Calculated properties

Within r²SCAN ΔSCF on r²SCAN+rVV10 geometries, a surface O atom (bonded to 2 Ti, and to O of the adsorbate; 2.0 Å below the adsorbate-free surface's top heavy atom) beside adsorbed atomic O on hydroxylated (001) surface of anatase TiO2 with 4.7 terminal OH groups per nm² (coverage 0.78 per nm²) (remark: the real surface's full reconstruction is left out; a bond of the surface opens; less sure, as electrons probably drifted into a level that the hole pulls down) is found to have a binding energy Eb of the oxygen 1s level with respect to the vacuum level of the surface without adsorbates (calibrated to one measured line) of 537.81 eV, an O 1s core-level shift with respect to the substrate line of 2.15 eV and an O 1s XPS shift due to final-state effects, measured from the substrate's own peak of 0.41 eV.
Within PBEsol ΔSCF on r²SCAN+rVV10 geometries, a surface O atom (bonded to H and Hf, and to In of the adsorbate; accepting an H bond from O; 0.3 Å below the adsorbate-free surface's top heavy atom) beside the adsorbed product of the step O-H* + InMe3 → O-InMe2* + CH4 on hydroxylated m-HfO2(-111) with 2.3 terminal OH, 2.3 bridging OH and 2.3 H2O per nm² (coverage 0.76 per nm²) (remark: its lab check passed, but had no case like this; the product may have lower forms) is found to have a binding energy Eb of the oxygen 1s level with respect to the vacuum level of the surface without adsorbates (calibrated to one measured line) of 536.39 eV and an O 1s core-level shift with respect to the substrate line of 1.51 eV.
Within r²SCAN ΔSCF on r²SCAN+rVV10 geometries, a surface O atom (bonded to Si, and to Al of the adsorbate; level with the adsorbate-free surface's top heavy atom) beside the adsorbed product of the step O-H* + AlMe3 → O-AlMe2* + CH4 on Si0.5Ge0.5(100), with OH on each dimer's Si and H on its Ge, on alternate sides of the row (coverage 0.82 per nm²) (remark: its lab check passed, but had no case like this; one random arrangement of the alloy; the product may have lower forms) is found to have a binding energy Eb of the oxygen 1s level with respect to the vacuum level of the surface without adsorbates (calibrated to one measured line) of 535.38 eV.
Within HSE06 ΔSCF on r²SCAN+rVV10 geometries, an O atom (bonded to H and C; donating an H bond to O) of intact adsorbed hexafluoroacetylacetone (enol) on amorphous Si2N2O surface with NH2, OH and NH densities of 1.7, 3.4 and 3.4 nm⁻², respectively (coverage 0.85 per nm²) (remark: its lab check passed, but had no case like this; one small patch, and a learned potential made the glass; the surface is metastable, as it has a lower form; at best metastable, as a reacted form is lower) is found to have a binding energy Eb of the oxygen 1s level with respect to the vacuum level of the surface without adsorbates (calibrated to one measured line) of 537.82 eV and an O 1s core-level shift with respect to the substrate line of 1.50 eV.
A surface O atom (bonded to 3 Ti; accepting an H bond from N; 0.1 Å below the adsorbate-free surface's top heavy atom; one of 3 alike) beside reacted Hf(NEtMe)4 (turned into C12H35HfN4 (with H3 from the slab, on O)) on fully oxygen-covered TiN(111), with the O adatoms extending the N sublattice and a third of them carrying H (coverage 0.62 per nm²) was studied in RPBE ΔSCF on r²SCAN+rVV10 geometries (remark: its lab check passed, but had no case like this; an idealized termination; other products may be lower; the hole is probably overscreened in this small cell), where its BE(O 1s) relative to the Fermi edge with single-line experimental calibration equals 530.32 eV.
Within RPBE ΔSCF on r²SCAN+rVV10 geometries, an O atom (bonded to C and Si, and to Mo of the surface; one of 2 alike) of intact adsorbed Si(OEt)4 on Mo(110), with half a layer of O in threefold hollows (2×1) (coverage 0.89 per nm²) (remark: its lab check passed, but had no case like this; at best metastable, as a reacted form is lower) is found to have a BE(O 1s) relative to the Fermi edge with single-line experimental calibration of 532.69 eV.
Within PBEsol ΔSCF on r²SCAN+rVV10 geometries, a surface O atom (bonded to 4 Mg, and to Si of the adsorbate; 0.7 Å above the adsorbate-free surface's top heavy atom) beside the adsorbed product of the step Si2Cl6 → SiCl3* + SiCl3* (SiCl3 = trichlorosilyl) on bare MgO (100) substrate (coverage 0.71 per nm²) (remark: its lab check passed, but had no case like this; the product may have lower forms) is found to have a binding energy Eb of the oxygen 1s level with respect to the vacuum level of the surface without adsorbates (calibrated to one measured line) of 536.48 eV and an O 1s core-level shift with respect to the substrate line of 2.44 eV.
A surface O atom (bonded to H and Ta, and to Ti of the adsorbate; donating an H bond to O; 1.1 Å below the adsorbate-free surface's top heavy atom) beside the adsorbed product of the step O-Ti(OiPr)3* + H2O → O-Ti(OH)(OiPr)2* + iPrOH (earlier: Ti(OiPr)4 binds at O-H and loses OiPr as iPrOH) on amorphous Ta2O5 with 4.7 OH groups/nm² (coverage 0.79 per nm²) was studied in HSE06 ΔSCF on r²SCAN+rVV10 geometries (remark: its lab check passed, but had no case like this; one small patch, and a learned potential made the glass; the surface is metastable, as it has a lower form; the product may have lower forms), where its binding energy Eb of the oxygen 1s level with respect to the vacuum level of the surface without adsorbates (calibrated to one measured line) equals 536.12 eV and its O 1s core-level shift with respect to the substrate line equals 0.81 eV.
Within PBEsol ΔSCF on r²SCAN+rVV10 geometries, an O atom (bonded to H and C, and to Zn of the surface; donating an H bond to O) of intact adsorbed iPrOH on hydroxyl-covered wurtzite-type ZnO(0001) bearing 5.6 bridge-bonded OH groups per square nanometer (coverage 0.92 per nm²) (remark: the slab has an unscreened polarization field; the slab's own field lowers the top's lines by roughly 0.2 eV against the substrate's; at best metastable, as a reacted form is lower; a bond of the surface opens) is found to have a binding energy Eb of the oxygen 1s level with respect to the vacuum level of the surface without adsorbates (calibrated to one measured line) of 535.35 eV and an O 1s core-level shift with respect to the substrate line of 1.83 eV.
Within PBEsol ΔSCF on r²SCAN+rVV10 geometries, an O atom (bonded to H and C, and to Al of the surface) of intact adsorbed acetylacetone (enol) on bare amorphous Al2O3 (coverage 0.90 per nm²) (remark: one small patch, and a learned potential made the glass; at best metastable, as a reacted form is lower) is found to have a binding energy Eb of the oxygen 1s level with respect to the vacuum level of the surface without adsorbates (calibrated to one measured line) of 539.26 eV and an O 1s core-level shift with respect to the substrate line of 2.37 eV.
Within PBEsol ΔSCF on r²SCAN+rVV10 geometries, an O atom (in CO; bonded to C; one of 2 alike) of the adsorbed product of the step Co(C5H5)(CO)* → Co(C5H5)* + CO* (earlier: CoCp(CO)2 dissociates at its bond to CO) on clean Cu(111) surface (coverage 1.14 per nm²) (remark: its lab check passed, but had no case like this; may be in another magnetic state; the product may have lower forms) is found to have a BE(O 1s) relative to the Fermi edge with single-line experimental calibration of 531.44 eV.
Within PBEsol ΔSCF on r²SCAN+rVV10 geometries, a surface O atom (bonded to 3 Zr, and to Ti of the adsorbate; 0.8 Å below the adsorbate-free surface's top heavy atom) beside the adsorbed product of the step O-H* + TiCl4 → O-TiCl3* + HCl on hydroxylated monoclinic ZrO2(-111), with 4.5 bridging OH per nm² (coverage 0.75 per nm²) (remark: its lab check passed, but had no case like this; the product may have lower forms) is found to have a binding energy Eb of the oxygen 1s level with respect to the vacuum level of the surface without adsorbates (calibrated to one measured line) of 535.01 eV and an O 1s core-level shift with respect to the substrate line of 0.18 eV.
Within r²SCAN ΔSCF, an O atom (bonded to 4 Hf at 2.03 to 2.81 Å; 3.4 Å from the defect's centre; 4.5 Å into the amorphous HfO2 from the electrode's outer plane) at N on O's site (1.6 Å into the amorphous HfO2 from the electrode's outer plane) in a stack of amorphous HfO2 between Ti3AlC(001) electrodes (remark: atoms' shifts narrowly missed their lab check; one small model of the interface; the stack's own moments are left out; the oxide's binding energies are probably too high) is found to have an O 1s XPS peak position in binding energy (EF = 0, calibrated to one measured peak) of 530.93 eV.
A surface O atom (bonded to H and 2 Zn, and to Pt of the adsorbate; donating an H bond to O; 0.1 Å below the adsorbate-free surface's top heavy atom) beside intact adsorbed Pt(MeCp)Me3 on amorphous InGaZnO4 with 6.9 OH per nm² (coverage 0.86 per nm²) was studied in PBEsol ΔSCF on r²SCAN+rVV10 geometries (remark: its lab check passed, but had no case like this; one small patch, and a learned potential made the glass; the surface is metastable, as it has a lower form; partly dissociated, with a bond stretched by over 18%; a bond of the surface opens), where its binding energy Eb of the oxygen 1s level with respect to the vacuum level of the surface without adsorbates (calibrated to one measured line) equals 536.32 eV and its O 1s core-level shift with respect to the substrate line equals 1.68 eV.
An O atom (in C5CrO5; bonded to C) of the adsorbed product of the step Cr(CO)6 → Cr(CO)5* + CO on silanol-terminated SiO2 (α-cristobalite, (101) face) with 4.9 single ≡Si–OH sites per nm² (coverage 0.61 per nm²) was studied in PBEsol ΔSCF on r²SCAN+rVV10 geometries (remark: its lab check passed, but had no case like this; the product may have lower forms), where its binding energy Eb of the oxygen 1s level with respect to the vacuum level of the surface without adsorbates (calibrated to one measured line) equals 538.24 eV and its O 1s core-level shift with respect to the substrate line equals 0.29 eV.
Within HSE06 ΔSCF on r²SCAN+rVV10 geometries, an O atom (in C2H5O; bonded to C, and to C of the surface) of reacted EtOH (split into C2H5O (on C) and H (on C)) on symmetrically dimerized bare diamond(100)(2×1) surface (coverage 0.99 per nm²) (remark: other products may be lower) is found to have a binding energy Eb of the oxygen 1s level with respect to the vacuum level of the surface without adsorbates (calibrated to one measured line) of 537.85 eV.
Within r²SCAN ΔSCF on r²SCAN+rVV10 geometries, an O atom (in ClMoO2; bonded to Mo, and to 2 Ni of the surface) of reacted MoO2Cl2 (split into ClMoO2 (on Ni) and Cl (on Ni)) on clean Ni(111) surface (coverage 1.20 per nm²) (remark: its lab check passed, but had no case like this; other products may be lower) is found to have a BE(O 1s) relative to the Fermi edge with single-line experimental calibration of 530.26 eV.
Within HSE06 ΔSCF on r²SCAN+rVV10 geometries, a surface O atom (bonded to Si, and to Al of the adsorbate; 0.1 Å below the adsorbate-free surface's top heavy atom) beside reacted Al(NMe2)3 (turned into C6H19AlN3 (with H from the slab, on O)) on OH/H-terminated Si(100)-(2×1) (one of each per dimer, all OH on the same side of the dimer row) (coverage 0.85 per nm²) (remark: its lab check passed, but had no case like this; the surface is metastable, as it has a lower form; other products may be lower) is found to have a binding energy Eb of the oxygen 1s level with respect to the vacuum level of the surface without adsorbates (calibrated to one measured line) of 534.90 eV.
An O atom (in Cl2OW; bonded to W, and to Rh of the surface) of reacted WOCl4 (split into Cl2OW (on Rh) and 2 × Cl (on Rh)) on clean Rh(111) surface (coverage 1.01 per nm²) was studied in PBEsol ΔSCF on r²SCAN+rVV10 geometries (remark: its lab check passed, but had no case like this; other products may be lower), where its BE(O 1s) relative to the Fermi edge with single-line experimental calibration equals 530.51 eV.
A surface O atom (bonded to 3 Ir, and to Al of the adsorbate; 0.1 Å above the adsorbate-free surface's top heavy atom) beside intact adsorbed Al(NMe2)3 on (2×2) phase of fcc-site O on Ir(111) at 1/4 ML coverage (coverage 0.98 per nm²) was studied in RPBE ΔSCF on r²SCAN+rVV10 geometries (remark: its lab check passed, but had no case like this), where its BE(O 1s) relative to the Fermi edge with single-line experimental calibration equals 530.78 eV.
A surface O atom (bonded to W of the adsorbate; accepting an H bond from O; 1.6 Å above the adsorbate-free surface's top heavy atom) beside reacted WF6 (turned into F6OW (with O from the slab, on Al)) on AlN(10-10) slab with each top Al terminated by a single OH and each top N by a single H (coverage 1.08 per nm²) was studied in PBEsol ΔSCF on r²SCAN+rVV10 geometries (remark: its lab check passed, but had no case like this; the surface is metastable, as it has a lower form; other products may be lower), where its binding energy Eb of the oxygen 1s level with respect to the vacuum level of the surface without adsorbates (calibrated to one measured line) equals 536.64 eV.
Within PBEsol ΔSCF on r²SCAN+rVV10 geometries, an O atom (in H2O; bonded to 2 H, and to Al of the surface) of reacted H2O2 (split into H2O (on Al) and O (on Al)) on clean Al(111) surface (coverage 0.91 per nm²) (remark: its lab check passed, but had no case like this; other products may be lower) is found to have a BE(O 1s) relative to the Fermi edge with single-line experimental calibration of 534.55 eV.
Within PBEsol ΔSCF on r²SCAN+rVV10 geometries, an O atom (bonded to S, and to W of the surface) of intact adsorbed MeSO3H on clean W(110) surface (coverage 0.88 per nm²) (remark: its lab check passed, but had no case like this; at best metastable, as a reacted form is lower) is found to have a BE(O 1s) relative to the Fermi edge with single-line experimental calibration of 532.68 eV.
Within r²SCAN ΔSCF on r²SCAN+rVV10 geometries, an O atom (bonded to C, and to 2 La of the surface) of intact adsorbed acetic acid on hydroxylated hexagonal La2O3(0001) with a surface OH concentration of 10.0 × 10¹⁴ cm⁻² (coverage 0.83 per nm²) (remark: its lab check passed, but had no case like this; one of several forms of this termination; the surface is metastable, as it has a lower form; at best metastable, as a reacted form is lower; a bond of the surface opens; a little less sure, as it converged slowly) is found to have a binding energy Eb of the oxygen 1s level with respect to the vacuum level of the surface without adsorbates (calibrated to one measured line) of 534.27 eV.
An O atom (bonded to 2 Ti at 1.94 to 2.07 Å and 1 Zr at 2.01 Å; 2.7 Å from the defect's centre; 1.7 Å into the monoclinic ZrO2(010) from the electrode's outer plane) at F on O's site (2.0 Å into the monoclinic ZrO2(010) from the electrode's outer plane) in a stack of TiN(001)/monoclinic ZrO2(010)/TiN(001) capacitor with excess oxygen (5.5 atoms/nm²) was studied in r²SCAN ΔSCF (remark: atoms' shifts narrowly missed their lab check; one small model of the interface; the oxide's binding energies are probably too high), where its O 1s XPS peak position in binding energy (EF = 0, calibrated to one measured peak) equals 529.82 eV.
Within RPBE ΔSCF on r²SCAN+rVV10 geometries, an O atom (bonded to H and P; one of 2 alike) of intact adsorbed BuPO3H2 on clean Ru(0001) surface (coverage 0.63 per nm²) (remark: its lab check passed, but had no case like this) is found to have a BE(O 1s) relative to the Fermi edge with single-line experimental calibration of 532.87 eV.
Within PBEsol ΔSCF on r²SCAN+rVV10 geometries, an O atom (bonded to C and Si; one of 2 alike) of intact adsorbed Si(OEt)4 on clean C54 TiSi2(001) surface (coverage 0.64 per nm²) (remark: its lab check passed, but had no case like this; the thin slab distorts; the surface is metastable, as it has a lower form) is found to have a BE(O 1s) relative to the Fermi edge with single-line experimental calibration of 532.09 eV.
A surface O atom (bonded to H and 3 In; 0.1 Å above the adsorbate-free surface's top heavy atom) beside reacted H2S (split into SH (on In) and H (on O)) on bare bixbyite In2O3(111) (coverage 0.56 per nm²) was studied in HSE06 ΔSCF on r²SCAN+rVV10 geometries (remark: its lab check passed, but had no case like this; other products may be lower), where its binding energy Eb of the oxygen 1s level with respect to the vacuum level of the surface without adsorbates (calibrated to one measured line) equals 536.96 eV and its O 1s core-level shift with respect to the substrate line equals 2.06 eV.
An O atom (bonded to H and C, and to 2 Ta of the surface) of intact adsorbed hexafluoroacetylacetone (enol) on clean Ta(110) surface (coverage 0.81 per nm²) was studied in RPBE ΔSCF on r²SCAN+rVV10 geometries (remark: its lab check passed, but had no case like this), where its BE(O 1s) relative to the Fermi edge with single-line experimental calibration equals 534.16 eV.
Within HSE06 ΔSCF on r²SCAN+rVV10 geometries, a surface O atom (bonded to 3 Ga; level with the adsorbate-free surface's top heavy atom) beside reacted Si2Cl6 (split into Cl4Si2 (on O) and 2 × Cl (on Ga)) on bare (010) β-Ga2O3 (coverage 0.73 per nm²) (remark: its lab check passed, but had no case like this; the surface is metastable, as it has a lower form; other products may be lower) is found to have a binding energy Eb of the oxygen 1s level with respect to the vacuum level of the surface without adsorbates (calibrated to one measured line) of 536.43 eV and an O 1s core-level shift with respect to the substrate line of 0.14 eV.
An O atom (in C5H7O2; bonded to C, and to Sn of the surface; one of 2 alike) of reacted acetylacetone (enol) (split into C5H7O2 (on Sn) and H (on O)) on clean rutile SnO2(110) (coverage 0.78 per nm²) was studied in PBEsol ΔSCF on r²SCAN+rVV10 geometries (remark: its lab check passed, but had no case like this; other products may be lower), where its binding energy Eb of the oxygen 1s level with respect to the vacuum level of the surface without adsorbates (calibrated to one measured line) equals 537.61 eV and its O 1s core-level shift with respect to the substrate line equals 0.79 eV.
An O atom (bonded to 1 Si at 1.60 Å and 1 Al at 1.72 Å with an angle of 123°; bonded to the added Al; 4.2 Å into the amorphous SiO2 from the electrode's outer plane) at Al on Si's site (3.0 Å into the amorphous SiO2 from the electrode's outer plane) in a stack of W(110)/amorphous SiO2/W(110) with an excess of 1.8 O atoms nm⁻² was studied in r²SCAN ΔSCF (remark: atoms' shifts narrowly missed their lab check; one small model of the interface; the stack has a lower, rebuilt form; includes a wider rearrangement of the stack; the oxide's binding energies are probably too high), where its O 1s XPS peak position in binding energy (EF = 0, calibrated to one measured peak) equals 531.33 eV.